DFT results

Crystal, Symmetry, Functional, Result
NaCd₂AlO₄, I-42m, DFT (r2SCAN), n-type DOS effective mass 0.29 mₑ; electron effective density of states (Nc) at 300 K 4e+18 per cm³; gap to the next-higher conduction band 4.94 eV; m_h 1.8 mₑ; valence-band density-of-states effective mass 2.9 mₑ; valence band effective density of states N_v at 300 K 1.3e+20 per cm³
ThO2, Pnma, DFT (r2SCAN), n-type DOS effective mass 1.8 mₑ; electron effective density of states (Nc) at 300 K 6.2e+19 per cm³; gap to the next-higher conduction band 0.40 eV; m_h 1.8 mₑ; valence-band density-of-states effective mass 2.2 mₑ; valence band effective density of states N_v at 300 K 8e+19 per cm³
KTaS4, C2/c, r²SCAN+rVV10, n-type DOS effective mass 0.61 mₑ; electron effective density of states (Nc) at 300 K 1.2e+19 per cm³; gap to the next-higher conduction band 0.77 eV; m_h 2.1 mₑ; valence-band density-of-states effective mass 3.8 mₑ; valence band effective density of states N_v at 300 K 1.8e+20 per cm³
C₁₂H₁₄N₆O, Cc, r²SCAN+rVV10, n-type DOS effective mass 7.2 mₑ; electron effective density of states (Nc) at 300 K 4.8e+20 per cm³; gap to the next-higher conduction band 0.00 eV; m_h 13 mₑ; valence-band density-of-states effective mass 12 mₑ; valence band effective density of states N_v at 300 K 1e+21 per cm³
GeMoO₄, I4₁md, r²SCAN+U, n-type DOS effective mass 0.62 mₑ; electron effective density of states (Nc) at 300 K 1.2e+19 per cm³; splitting between the lowest CB and the next like-spin CB 1.29 eV; ΔE from CBM to opposite-spin CBM 1.29 eV; m_h 2.8 mₑ; valence-band density-of-states effective mass 4.3 mₑ
Li₄TaVO₆, C2, r²SCAN+U, n-type DOS effective mass 3.6 mₑ; electron effective density of states (Nc) at 300 K 1.7e+20 per cm³; splitting between the lowest CB and the next like-spin CB 0.90 eV; m_h 23 mₑ; valence-band density-of-states effective mass 20 mₑ; valence band effective density of states N_v at 300 K 2.2e+21 per cm³
Ra2PbThO6, R-3, DFT (r2SCAN), n-type DOS effective mass 1.1 mₑ; electron effective density of states (Nc) at 300 K 2.9e+19 per cm³; gap to the next-higher conduction band 2.49 eV; m_h 1.0 mₑ; valence-band density-of-states effective mass 7.0 mₑ; valence band effective density of states N_v at 300 K 4.7e+20 per cm³
Ca₄SbNTe, Cmcm, r²SCAN+rVV10, n-type DOS effective mass 0.39 mₑ; electron effective density of states (Nc) at 300 K 6e+18 per cm³; gap to the next-higher conduction band 0.66 eV; m_h 0.44 mₑ; valence-band density-of-states effective mass 0.49 mₑ; valence band effective density of states N_v at 300 K 8.7e+18 per cm³
CaAl4S7, Pmn21, DFT (r2SCAN), n-type DOS effective mass 0.90 mₑ; electron effective density of states (Nc) at 300 K 2.2e+19 per cm³; gap to the next-higher conduction band 0.06 eV; m_h 2.9 mₑ; valence-band density-of-states effective mass 4.6 mₑ; valence band effective density of states N_v at 300 K 2.5e+20 per cm³
RbK₂HoV₂O₈, P-3m1, DFT (r2SCAN), n-type DOS effective mass 2.7 mₑ; electron effective density of states (Nc) at 300 K 1.1e+20 per cm³; gap to the next-higher conduction band 0.00 eV; m_h 3.5 mₑ; valence-band density-of-states effective mass 9.9 mₑ; valence band effective density of states N_v at 300 K 7.9e+20 per cm³
Rb₂CrBr₂Cl₂, Cmce, r²SCAN+U+rVV10, n-type DOS effective mass 4.6 mₑ; electron effective density of states (Nc) at 300 K 2.5e+20 per cm³; splitting between the lowest CB and the next like-spin CB 0.00 eV; ΔE from CBM to opposite-spin CBM 1.98 eV; m_h 1.5 mₑ; valence-band density-of-states effective mass 4.4 mₑ
Na₃TlF₆, R-3, DFT (r2SCAN), n-type DOS effective mass 0.83 mₑ; electron effective density of states (Nc) at 300 K 1.9e+19 per cm³; gap to the next-higher conduction band 4.96 eV; m_h 14 mₑ; valence-band density-of-states effective mass 23 mₑ; valence band effective density of states N_v at 300 K 2.8e+21 per cm³
Cs₂RbFeCl₆, Fm-3m, r²SCAN+U+rVV10, n-type DOS effective mass 24 mₑ; electron effective density of states (Nc) at 300 K 2.9e+21 per cm³; splitting between the lowest CB and the next like-spin CB 0.00 eV; m_h 7.1 mₑ; valence-band density-of-states effective mass 15 mₑ; valence band effective density of states N_v at 300 K 1.5e+21 per cm³
Ba₂NpO₂N₂, I4/mmm, DFT (r2SCAN), n-type DOS effective mass 1.7 mₑ; electron effective density of states (Nc) at 300 K 5.5e+19 per cm³; splitting between the lowest CB and the next like-spin CB 0.00 eV; m_h 0.47 mₑ; valence-band density-of-states effective mass 1.5 mₑ; valence band effective density of states N_v at 300 K 4.7e+19 per cm³
Rb₆CaCl₈, R-3, r²SCAN+rVV10, n-type DOS effective mass 0.48 mₑ; electron effective density of states (Nc) at 300 K 8.2e+18 per cm³; gap to the next-higher conduction band 1.20 eV; m_h 16 mₑ; valence-band density-of-states effective mass 20 mₑ; valence band effective density of states N_v at 300 K 2.3e+21 per cm³
Li₂VBr₂Cl₂, Cmmm, r²SCAN+U, n-type DOS effective mass 8.7 mₑ; electron effective density of states (Nc) at 300 K 6.5e+20 per cm³; splitting between the lowest CB and the next like-spin CB 0.13 eV; m_h 9.7 mₑ; valence-band density-of-states effective mass 20 mₑ; valence band effective density of states N_v at 300 K 2.2e+21 per cm³